{"formula": "cluster of 5 Sb atoms on W(110) precovered with 0.5 ML of O at threefold sites in a (2×1) pattern", "case": "most stable configuration found, no reaction with the surface", "xc": "DFT (PBEsol)", "remark": "the same calculation in r2SCAN+rVV10 missed its lab check; the flat form isn't level", "binding energy per atom against isolated adatoms (positive if bound) [eV]": -0.30, "binding energy per atom against free atoms (positive if bound) [eV]": 3.40, "energy to split into adsorbed clusters of 3 and 2 atoms [eV]": -1.35}
{"formula": "Sb_2 on TiN(111):NH, with NH in all sites of the next N layer", "case": "most stable configuration found, no reaction with the surface", "xc": "r2SCAN+rVV10", "remark": "this method missed its lab check; the intact adatom is only metastable; an idealized termination", "binding energy per atom against isolated adatoms (positive if bound) [eV]": 1.18, "energy to detach one atom as an isolated adatom [eV]": 2.35}
{"formula": "a 4-atom Sn cluster on bare Ge(100), with buckled dimers (p(2×2))", "case": "lowest form found, unreacted with the surface", "xc": "r2SCAN+rVV10", "remark": "this method missed its lab check; the flat form isn't level", "binding energy per atom against isolated adatoms (positive if bound) [eV]": 0.38, "energy to detach one atom as an isolated adatom [eV]": 0.38, "binding energy per atom against free atoms (positive if bound) [eV]": 3.57, "energy to split into adsorbed clusters of 2 and 2 atoms [eV]": 0.16}
{"formula": "cluster of 3 Al atoms on a MoSe₂ monolayer", "case": "most stable configuration found, no reaction with the surface", "xc": "rev-vdW-DF2", "remark": "the same calculation in r2SCAN+rVV10 missed its lab check", "binding energy per atom against isolated adatoms (positive if bound) [eV]": 0.37, "energy to detach one atom as an isolated adatom [eV]": 0.73, "energy per atom relative to the bulk metal [eV]": 1.61, "binding energy per atom against free atoms (positive if bound) [eV]": 1.74}
{"formula": "supported Re_4 on the bare CoSi₂(111) surface terminated by the Si-Co-Si trilayer", "case": "most stable configuration found, no reaction with the surface", "xc": "r2SCAN+rVV10", "remark": "this method missed its lab check; a much lower form counts as reacted only by a slightly stretched bond; rests on an intact structure that is metastable against reacting with the surface", "binding energy per atom against isolated adatoms (positive if bound) [eV]": -0.77, "energy to detach one atom as an isolated adatom [eV]": 0.25, "energy per atom relative to the bulk metal [eV]": 1.25, "binding energy per atom against free atoms (positive if bound) [eV]": 6.71, "energy to split into adsorbed clusters of 2 and 2 atoms [eV]": 4.53}
{"formula": "Ag_6 on OH-covered monoclinic HfO₂(1̄11) (terminal OH: 2.3 nm⁻², bridging OH: 2.3 nm⁻²)", "case": "most stable configuration found, no reaction with the surface", "xc": "HSE06+D3(BJ)//r2SCAN+rVV10", "remark": "the same calculation in r2SCAN+rVV10 missed its lab check", "binding energy per atom against isolated adatoms (positive if bound) [eV]": 1.14, "binding energy per atom against free atoms (positive if bound) [eV]": 1.87, "energy to split into adsorbed clusters of 4 and 2 atoms [eV]": 0.97}
{"formula": "Mn_5/θ-TaN(0001)-Ta (clean surface, Ta-terminated)", "case": "most stable configuration found, no reaction with the surface", "xc": "RPBE", "remark": "the same calculation in r2SCAN+rVV10 missed its lab check; a larger cell may hold a lower, longer shape", "binding energy per atom against isolated adatoms (positive if bound) [eV]": 0.14, "energy to detach one atom as an isolated adatom [eV]": 0.16, "binding energy per atom against free atoms (positive if bound) [eV]": 3.16, "energy to split into adsorbed clusters of 3 and 2 atoms [eV]": 0.38}
{"formula": "supported In_2 cluster on bare β-phase Mo₂N(001)", "case": "most stable configuration found, no reaction with the surface", "xc": "DFT (PBEsol)", "remark": "the same calculation in r2SCAN+rVV10 missed its lab check", "binding energy per atom against isolated adatoms (positive if bound) [eV]": -0.07, "energy to detach one atom as an isolated adatom [eV]": -0.14, "binding energy per atom against free atoms (positive if bound) [eV]": 3.14}